Calculated properties

We ran LDA on the scandium tantalum niobium oxide Sc₂TaNbO₈ [#82] (remark: doubtful: it includes the strain energy of another functional's geometry) and found that its ΔE_f is -3.5 eV atom⁻¹.
We ran LDA on Ga2Al2BN5 [Imm2] (remark: doubtful: it includes the strain energy of another functional's geometry) and found that its ΔE_f is -1.2 eV atom⁻¹.
We ran rVV10 on Ti₂PSe₂ [#166] and found that its ΔE_f is -1.1 eV atom⁻¹.
When the titanium tantalum zinc carbide TiTaZnC [#160] is calculated with SevenNet-0 (machine-learned potential), the ΔE_f is -0.6 eV atom⁻¹.
When TaMnRuGa [F-43m] is calculated with HSE06 (remark: doubtful: it includes the strain energy of another functional's geometry), the ΔE_f is -0.1 eV atom⁻¹.
We ran SevenNet-0 (machine-learned potential) on the manganese copper germanide Mn₅CuGe₂ [#38] (remark: doubtful: it relaxed to a cell whose proportions differ from the given one's by over 8%) and found that its ΔE_f is 0.0 eV atom⁻¹.
We ran N12 on Ag₆SiSO₈ [#141] (remark: doubtful: it includes the strain energy of another functional's geometry) and found that its ΔE_f is -1.0 eV atom⁻¹.
We ran r2SCAN+SOC on MoRh [P4/mmm] and found that its ΔE_f is -0.2 eV atom⁻¹.